Computed values

As4KNa3Pt4S8 (P1); r2SCAN meta-GGA; splitting between the top two valence bands at the VBM: 0.05 eV
Be8GaTe12Zn3 (P1); r2SCAN meta-GGA; splitting between the top two valence bands at the VBM: 1.04 eV; minimum energy spacing between the highest and second-highest valence bands near the band edge: 0.81 eV; splitting between the spin-up and spin-down valence band maxima: 0.00 eV
wurtsalt N2ZnZr; a calculation of effective masses (r²SCAN on HSE06's structure, without spin-orbit coupling); splitting between the top two valence bands at the VBM: 0.00 eV
Cu2O4ScY (R-3m); r2SCAN meta-GGA; splitting between the top two valence bands at the VBM: 0.03 eV
LiBe2BS4 (Pmn21); a calculation of effective masses (r²SCAN on HSE06's structure, without spin-orbit coupling); splitting between the top two valence bands at the VBM: 0.16 eV
NaPtAsS2 (Pca21); r2SCAN meta-GGA; splitting between the top two valence bands at the VBM: 0.06 eV
9R-SiC (R3m); a calculation of effective masses (r²SCAN on HSE06's structure, without spin-orbit coupling); splitting between the top two valence bands at the VBM: 0.00 eV